Calculated properties

rubidium lead molybdenum oxide (RbPbMoO₅) (C2/c) by DFT-r2SCAN => occupation n_4p per Rb atom 6.0, EF-referenced center of mass of the occupied Rb 4p partial DOS -10.34 eV, occupation n_6s per Pb atom 1.4, EF-referenced center of mass of the occupied Pb 6s partial DOS -6.73 eV, occupation n_6p per Pb atom 0.9, EF-referenced center of mass of the occupied Pb 6p partial DOS -4.69 eV